* Ge6Sn2Se7Te [Pm]: PET-OMAD-S (machine-learned potential) formation energy from the elements -0.27 eV/atom
* Hf5N6Zr [C2/m, #12], (001) biaxial strain, ε∥ = -3%, ε⊥ = 0: DFT-PBEsol mean nearest-neighbour (NN) spacing 2.188 Å, shortest Zr–neighbor distance in the first coordination shell 2.235 Å, maximum first-shell Zr–neighbour separation r_max 2.239 Å